Computed values

Within r²SCAN, Ca4Fe4O11 in Pm, monoclinic is found to have a total magnetic moment per atom of 0.0 μB per atom.

Within r²SCAN, Ag2CsH3 in P-62m, hexagonal is found to have a total magnetic moment per atom of 0.0 μB per atom.

Within r²SCAN, Co2S6Ta9 in P-62m, hexagonal is found to have a total magnetic moment per atom of 0.0 μB per atom.

BrGeI4 in P-1, triclinic was studied in r²SCAN+D4, where its total magnetic moment per atom equals 0.0 μB per atom.

samarium orthoaluminate perovskite was studied in HSE06 (remark: 4f moments left out), where its total magnetic moment per atom equals 0.0 μB per atom.

Within r²SCAN+rVV10, AgCu3S5 in R3m, rhombohedral is found to have a total magnetic moment per atom of 0.0 μB per atom.

(H3O)I·H2O in Pmc21, orthorhombic was studied in r²SCAN+rVV10, where its total magnetic moment per atom equals 0.0 μB per atom.

Within r²SCAN, AsGeU in I4/mmm, tetragonal is found to have a total magnetic moment per atom of 0.0 μB per atom.

HgO2Tl2 in Pnnm, orthorhombic was studied in rev-vdW-DF2, where its total magnetic moment per atom equals 0.0 μB per atom.

Li2LuO4Sc in P21/m, monoclinic was studied in r²SCAN, where its total magnetic moment per atom equals 0.0 μB per atom.

Within r²SCAN, AsEuNaS4 in Ama2, orthorhombic is found to have a total magnetic moment per atom of 0.0 μB per atom.

Within r²SCAN+U, Co2F12Rb5 in P-1, triclinic (remark: the magnetic order is undecided) is found to have a total magnetic moment per atom of 0.3 μB per atom.

Within PBE, Au2MgSr in Fm-3m, cubic is found to have a total magnetic moment per atom of 0.0 μB per atom.

Hg3(AsO4)I in Pc was studied in HSE06+D3, where its total magnetic moment per atom equals 0.0 μB per atom.

B4OsW in P-6m2, hexagonal was studied in PBE, where its total magnetic moment per atom equals 0.0 μB per atom.

Within PBE, Ag4Se5Sn3 in C2, monoclinic is found to have a total magnetic moment per atom of 0.0 μB per atom.

EuF4Mg in Cmc21, orthorhombic was studied in PBE, where its total magnetic moment per atom equals 1.2 μB per atom.

Within rev-vdW-DF2, BiIPbSe2 in R3m, rhombohedral is found to have a total magnetic moment per atom of 0.0 μB per atom.

Within r²SCAN+rVV10, Sr2Sn in Fm-3m is found to have a total magnetic moment per atom of 0.0 μB per atom.

Within r²SCAN+U, Cl7MoRe in P1, triclinic is found to have a total magnetic moment per atom of 0.0 μB per atom.

Pa2S5V in C2/c, monoclinic was studied in r²SCAN, where its total magnetic moment per atom equals 0.0 μB per atom.

AuCsO2 in I41/amd, tetragonal was studied in r²SCAN, where its total magnetic moment per atom equals 0.0 μB per atom.

CrO6Sr2V in P4/mmm, tetragonal was studied in r²SCAN+U, where its total magnetic moment per atom equals 0.0 μB per atom.

Within r²SCAN+rVV10, Br6K2Ru in C2/m, monoclinic is found to have a total magnetic moment per atom of 0.0 μB per atom.